Crystal	Space group	Method	E_f [eV per atom]
triclinic SnK2Se3	P-1, no. 2	r2SCAN+rVV10	-1.05